## AgHgLi6 [P4/mmm]
PW91 results
remark: doubtful
mixing energy relative to HgLi3 and AgLi3 in the Fm-3m structure: 8.041 meV atom⁻¹

## AgHg3Li12 [Pm-3m]
DFT-PBE results
remark: doubtful
mixing energy relative to HgLi3 and AgLi3 in the Fm-3m structure: 3.141 meV atom⁻¹